Computed values

PtAu (Pm) by DFT (PBEsol) -> closest interatomic contact involving gold 2.787 Å